[CCSD(T)//ωB97X-D3(BJ)] ion-pair production in the gas phase (e + HfOF → HfF⁺ + O⁻ + e) (remark: not checked against measurements): thermochemical onset at 0 K = 13.03 eV
[PBE0-D3(BJ)//ωB97X-D3(BJ)] gas-phase dissociative ionization e⁻ + SiMeI2 → SiMeI⁺ + I + 2 e⁻ (remark: not checked against measurements): thermochemical onset at 0 K = 10.28 eV
[r2SCAN-D4//ωB97X-D3(BJ)] ion-pair production in the gas phase (e + LaCl₂I → LaClI⁺ + Cl⁻ + e) (remark: not checked against measurements): thermochemical onset at 0 K = 7.63 eV
[B2GP-PLYP-D3(BJ)//ωB97X-D3(BJ)] gas-phase dissociative ionization e⁻ + CuH(dmap) → Cu(dmap) + H⁺ + 2 e⁻, dmap: 1-dimethylamino-2-propoxo (remark: not checked against measurements): thermochemical onset at 0 K = 15.23 eV
[ωB97M-V//ωB97X-D3(BJ)] dissociative electron attachment to gas-phase MoOClI yielding O⁻ and MoClI (remark: not checked against measurements; unsure, as CCSD(T) disagrees): thermochemical onset at 0 K = 5.01 eV
[r2SCAN-D4//ωB97X-D3(BJ)] dissociative electron attachment to gas-phase SbHCl yielding H⁻ and SbCl (remark: not checked against measurements): thermochemical onset at 0 K = 1.81 eV
[PBE0-D3(BJ)//ωB97X-D3(BJ)] gas-phase dissociative ionization e⁻ + SbMe2(NHMe) → SbMe(NHMe) + CH3⁺ + 2 e⁻ (remark: not checked against measurements): thermochemical onset at 0 K = 12.38 eV
[B2GP-PLYP-D3(BJ)//ωB97X-D3(BJ)] gas-phase dissociative ionization e⁻ + Zn(OMe) → Zn⁺ + OCH3 + 2 e⁻ (remark: not checked against measurements): thermochemical onset at 0 K = 10.48 eV
[ωB97M-V//ωB97X-D3(BJ)] gas-phase dissociative electron attachment e⁻ + SiMe(OMe)3 → Si(OMe)3⁻ + CH3 (remark: not checked against measurements): thermochemical onset at 0 K = 2.70 eV
[CCSD(T)//ωB97X-D3(BJ)] the gas-phase dissociative ionization e⁻ + MoOCl(OMe) → MoO(OMe)⁺ + Cl + 2 e⁻ (remark: not checked against measurements; some of this molecule's thresholds have a large triples correction): thermochemical onset at 0 K = 11.99 eV
[ωB97M-V//ωB97X-D3(BJ)] gas-phase dissociative electron attachment e⁻ + TiCpF2 → TiF2⁻ + Cp (remark: not checked against measurements): thermochemical onset at 0 K = 3.04 eV
[CCSD(T)//ωB97X-D3(BJ)] gas-phase dissociative ionization e⁻ + SiPh(OMe) → SiPh + OCH3⁺ (rearranged) + 2 e⁻ (remark: not checked against measurements): thermochemical onset at 0 K = 11.88 eV
[CCSD(T)//ωB97X-D3(BJ)] dissociative electron attachment to gas-phase RuCl₃Br yielding Br⁻ and RuCl₃ (remark: not checked against measurements; some of this molecule's thresholds have a large triples correction; a ground state's spin is unsure): thermochemical onset at 0 K = -1.32 eV
[CCSD(T)//ωB97X-D3(BJ)] gas-phase ion-pair formation e⁻ + SnH2Ph → SnH2⁺ (as loosely held pieces) + Ph⁻ + e⁻ (remark: not checked against measurements): thermochemical onset at 0 K = 8.82 eV
[ωB97M-V//ωB97X-D3(BJ)] electron-induced ion-pair dissociation of gaseous Fe(C₄H₆)(CO) into CO⁺ and Fe(C₄H₆)⁻, ligand: butadiene (remark: not checked against measurements; spin-contaminated; a ground state's spin is unsure): thermochemical onset at 0 K = 15.10 eV
[B2GP-PLYP-D3(BJ)//ωB97X-D3(BJ)] gas-phase dissociative ionization e⁻ + Ga(OEt)3 → Ga(OEt)2⁺ + OEt + 2 e⁻ (remark: not checked against measurements; a structure keeps a stray imaginary mode): thermochemical onset at 0 K = 10.80 eV
[B2GP-PLYP-D3(BJ)//ωB97X-D3(BJ)] gas-phase dissociative ionization e⁻ + Si(tBu)F3 → SiF3 + tBu⁺ + 2 e⁻ (remark: not checked against measurements): thermochemical onset at 0 K = 10.57 eV
[PBE0-D3(BJ)//ωB97X-D3(BJ)] the gas-phase dissociative ionization e⁻ + MoSCl3 → MoCl3 + S⁺ + 2 e⁻ (remark: not checked against measurements): thermochemical onset at 0 K = 14.36 eV
[B2GP-PLYP-D3(BJ)//ωB97X-D3(BJ)] the gas-phase dissociative ionization e⁻ + CoBr3 → CoBr2⁺ + Br + 2 e⁻ (remark: not checked against measurements; a ground state's spin is unsure): thermochemical onset at 0 K = 11.35 eV
[ωB97M-V//ωB97X-D3(BJ)] the gas-phase dissociative ionization e⁻ + WO(OH) → WO + OH⁺ + 2 e⁻ (remark: not checked against measurements; a ground state's spin is unsure): thermochemical onset at 0 K = 17.75 eV
[B2GP-PLYP-D3(BJ)//ωB97X-D3(BJ)] gas-phase dissociative electron attachment e⁻ + Mo(CO)5(CNMe) → Mo(CO)5 + CNMe⁻ (as loosely held pieces), CNMe: methyl isocyanide (remark: not checked against measurements): thermochemical onset at 0 K = 2.18 eV
[B2GP-PLYP-D3(BJ)//ωB97X-D3(BJ)] the gas-phase dissociative ionization e⁻ + HfF(NMe2)3 → Hf(NMe2)3 + F⁺ + 2 e⁻ (remark: not checked against measurements): thermochemical onset at 0 K = 24.47 eV
[B2GP-PLYP-D3(BJ)//ωB97X-D3(BJ)] dissociative attachment of an electron to an isolated Cu(C3H5) molecule to give the allyl anion and atomic copper (remark: not checked against measurements): thermochemical onset at 0 K = 1.38 eV
[B2GP-PLYP-D3(BJ)//ωB97X-D3(BJ)] CuCl⁺ + CuCl⁻ ion-pair channel in electron collisions with gas-phase [CuCl]2 (remark: not checked against measurements): thermochemical onset at 0 K = 11.03 eV
[CCSD(T)//ωB97X-D3(BJ)] Mg(SH)⁺ + Cl + 2e⁻ channel in electron ionization of gaseous MgCl(SH) (remark: not checked against measurements): thermochemical onset at 0 K = 12.05 eV
[CCSD(T)//ωB97X-D3(BJ)] the gas-phase dissociative electron attachment e⁻ + GeH3(NCO) → GeH2(NCO) + H⁻ (remark: not checked against measurements): thermochemical onset at 0 K = 2.85 eV
[r2SCAN-D4//ωB97X-D3(BJ)] gas-phase dissociative electron attachment e⁻ + VO(OMe) → VO⁻ + OCH3 (remark: not checked against measurements): thermochemical onset at 0 K = 2.82 eV
[CCSD(T)//ωB97X-D3(BJ)] gas-phase dissociative electron attachment e⁻ + Pt(PMe3) → Pt⁻ + PMe3 (remark: not checked against measurements; includes a large, rough spin-orbit shift): thermochemical onset at 0 K = 1.22 eV
[ωB97M-V//ωB97X-D3(BJ)] the gas-phase ion-pair formation e⁻ + WO(OH) → W(OH)⁺ + O⁻ + e⁻ (remark: not checked against measurements): thermochemical onset at 0 K = 13.46 eV
[PBE0-D3(BJ)//ωB97X-D3(BJ)] gas-phase dissociative electron attachment e⁻ + SiH2MeCl → SiHMeCl⁻ + H (remark: not checked against measurements): thermochemical onset at 0 K = 2.21 eV
[B2GP-PLYP-D3(BJ)//ωB97X-D3(BJ)] the gas-phase dissociative ionization e⁻ + AsH2(SH) → AsH(SH) + H⁺ + 2 e⁻ (remark: not checked against measurements): thermochemical onset at 0 K = 16.36 eV
[B2GP-PLYP-D3(BJ)//ωB97X-D3(BJ)] WH₂ + F⁺ + 2e⁻ channel in the electron ionization of gas-phase WH₂F (remark: not checked against measurements): thermochemical onset at 0 K = 23.22 eV